Simulation summary

Within r2SCAN, the titanium niobium vanadium sulfide Ti<sub>6</sub>NbV<sub>7</sub>S<sub>26</sub> (No. 147) (remark: the magnetic order is undecided) is found to have a largest atom-resolved magnetic moment of 1.86 Bohr magnetons, a net magnetization of 0.00 T and an energetic preference for ferromagnetism over the lowest-lying alternative ordering of -23 meV per magnetic atom.
rock-salt MnO (Fm-3m) was studied in r2SCAN, where its largest atom-resolved magnetic moment equals 4.17 Bohr magnetons, its net magnetization equals 0.00 T and its energetic preference for ferromagnetism over the lowest-lying alternative ordering equals -116 meV per magnetic atom. Experimentally, it has an ordered moment of 5 μB (for Mn, neutron diffraction).